Chevrel-phase YMo6S8
functional: DFT-r2SCAN
charge-current spin polarization Pj (majority spin positive): 0.00 %
lowest plasma frequency ωp along any direction: 1.04 eV
free-carrier plasma frequency along the direction where it is highest: 2.11 eV
ρλ figure of merit: 47.1 10⁻¹⁶ Ω m²
resistivity–mean free path product along the most favorable axis: 23.2 10⁻¹⁶ Ω m²
ρλ along the worst axis: 97.6 10⁻¹⁶ Ω m²

orthorhombic BaIn2 (Imma)
functional: DFT-r2SCAN
total magnetic moment per atom: 0.00 Bohr magnetons per atom